1. ordered InP₀.₅Sb₀.₅(001) (#11), slab thickness = 10.8 Å: WC electronic DOS in a window of about ±0.2 eV centered on the Fermi energy 0.398 states/eV per atom
2. AgAl6 (R-3m), (11-20) surface, 5.7 Å film: HSE (remark: doubtful) electronic DOS in a window of about ±0.2 eV centered on the Fermi energy 0.376 states/eV per atom
3. AgBa₂O₄(001) (#139), slab thickness = 6.4 Å: HSE12s electronic DOS in a window of about ±0.2 eV centered on the Fermi energy 0.065 states/eV per atom
4. thorium monocarbide (ThC), (001)-oriented film, around 8 angstroms thick, outermost thorium swapped out for niobium: HSE electronic DOS in a window of about ±0.2 eV centered on the Fermi energy 0.395 states/eV per atom
5. ordered In₀.₅Ga₀.₅As(112̄0) (#166), slab thickness = 5.8 Å: GGA-PBEsol electronic DOS in a window of about ±0.2 eV centered on the Fermi energy 0.412 states/eV per atom
6. Cs2TaI6 (Fm-3m), (111) surface, 13.1 Å film: r²SCAN electronic DOS in a window of about ±0.2 eV centered on the Fermi energy 1.157 states/eV per atom
7. Pt₂TiTa₂Se₁₀ (#8), atomically thin sheet, 2-layer slab: HSE06+D3(BJ) electronic DOS in a window of about ±0.2 eV centered on the Fermi energy 0.177 states/eV per atom
8. TlGd₂ (#194): HSE electronic DOS in a window of about ±0.2 eV centered on the Fermi energy 0.622 states/eV per atom, degree of spin polarisation around EF 49.11 %, maximum site-projected spin moment 7.617 μ_B
9. ordered CrTa₀.₅Nb₀.₅C₂(112̄0) (#166), slab thickness = 4.6 Å: HSE electronic DOS in a window of about ±0.2 eV centered on the Fermi energy 0.263 states/eV per atom, degree of spin polarisation around EF 15.76 %, maximum site-projected spin moment 2.198 μ_B
10. MoNb(001) (#227), slab thickness = 12.8 Å: HISS electronic DOS in a window of about ±0.2 eV centered on the Fermi energy 0.736 states/eV per atom
11. AuBa (#62): GGA-PBEsol electronic DOS in a window of about ±0.2 eV centered on the Fermi energy 0.628 states/eV per atom
12. Ag₄Au₄Pd(001) (#139), slab thickness = 8.0 Å: r²SCAN (remark: doubtful: the k-mesh, or the interpolation on it, may be too coarse) electronic DOS in a window of about ±0.2 eV centered on the Fermi energy 0.295 states/eV per atom
13. ZnTi₄GeC₂ (#187): GGA-PBEsol electronic DOS in a window of about ±0.2 eV centered on the Fermi energy 0.509 states/eV per atom, Voigt–Reuss–Hill shear modulus 96.61 GPa, Hill-averaged Young's modulus 238.2 GPa, elastic stiffness constant C11 304.1 GPa, elastic stiffness constant C12 85.02 GPa, elastic stiffness constant C13 73.64 GPa
14. ZnZrSc₂, (110)-oriented film, ~9 Å thick, indexed on the ordered crystal's axes, outermost Sc replaced by Al: GGA-PBEsol (remark: doubtful) electronic DOS in a window of about ±0.2 eV centered on the Fermi energy 0.702 states/eV per atom
15. Al₄RhY₂Ge₂(100) (#139), slab thickness = 8.3 Å: WC electronic DOS in a window of about ±0.2 eV centered on the Fermi energy 0.518 states/eV per atom
16. Pd₃PtMg₂ (#65): v2-sregTM electronic DOS in a window of about ±0.2 eV centered on the Fermi energy 0.450 states/eV per atom
17. magnesium silicide (Mg₂Si) (#129): GGA-PBEsol electronic DOS in a window of about ±0.2 eV centered on the Fermi energy 0.294 states/eV per atom
18. AlCa₂F₈, (100)-oriented film, with a thickness of about 13 Å, orientation given in the ordered crystal's own axes: HISS electronic DOS in a window of about ±0.2 eV centered on the Fermi energy 0.425 states/eV per atom
19. YScMn2CSi2 (Cm), (010) surface, 9.2 Å film: r²SCAN electronic DOS in a window of about ±0.2 eV centered on the Fermi energy 0.556 states/eV per atom, degree of spin polarisation around EF -2.98 %
20. Co₃Si(001) (#63), slab thickness = 5.5 Å: HSE (remark: doubtful: the cells may be in different spin or electronic states, so their differences needn't come from the stated change) electronic DOS in a window of about ±0.2 eV centered on the Fermi energy 0.166 states/eV per atom, degree of spin polarisation around EF 64.03 %, maximum site-projected spin moment 1.807 μ_B
21. AlTa₂C(112̄0) (#160), slab thickness = 6.1 Å: r²SCAN electronic DOS in a window of about ±0.2 eV centered on the Fermi energy 0.499 states/eV per atom
22. Al₃Au₃La(100) (#59), slab thickness = 8.8 Å: r²SCAN electronic DOS in a window of about ±0.2 eV centered on the Fermi energy 0.432 states/eV per atom
23. Al₂Zn₂Mg(100) (#139), slab thickness = 11.6 Å: HSE (remark: doubtful) electronic DOS in a window of about ±0.2 eV centered on the Fermi energy 0.333 states/eV per atom
24. TiSbTe (#71): r2SCAN+SOC electronic DOS in a window of about ±0.2 eV centered on the Fermi energy 0.173 states/eV per atom
25. SnAuTm (#216): LDA (VWN) electronic DOS in a window of about ±0.2 eV centered on the Fermi energy 4.986 states/eV per atom, average vF 0.528 10⁵ m/s, degree of spin polarisation around EF -90.37 %, maximum site-projected spin moment 1.402 μ_B
26. WTa₂ZrC₄ (#119): r²SCAN electronic DOS in a window of about ±0.2 eV centered on the Fermi energy 0.334 states/eV per atom
27. Cu₂PdY₃(110) (#123), slab thickness = 7.3 Å: mBEEF electronic DOS in a window of about ±0.2 eV centered on the Fermi energy 0.793 states/eV per atom
28. Ga₃AuLa₃Ge₂(101̄0) (#189), slab thickness = 18.9 Å: N12 electronic DOS in a window of about ±0.2 eV centered on the Fermi energy 0.504 states/eV per atom
29. Sc₄SiTe₃(100) (#139), slab thickness = 8.5 Å: HSE electronic DOS in a window of about ±0.2 eV centered on the Fermi energy 0.395 states/eV per atom
30. cubic tantalum carbide(001), slab thickness = 8.9 Å: r²SCAN electronic DOS in a window of about ±0.2 eV centered on the Fermi energy 0.274 states/eV per atom
31. WV(100) (#65), slab thickness = 10.7 Å: GGA-PBEsol electronic DOS in a window of about ±0.2 eV centered on the Fermi energy 1.066 states/eV per atom, degree of spin polarisation around EF 16.93 %, maximum site-projected spin moment 1.358 μ_B
32. Pt₄Co(110) (#87), slab thickness = 12.9 Å: HSE electronic DOS in a window of about ±0.2 eV centered on the Fermi energy 0.391 states/eV per atom, degree of spin polarisation around EF -18.05 %, maximum site-projected spin moment 2.526 μ_B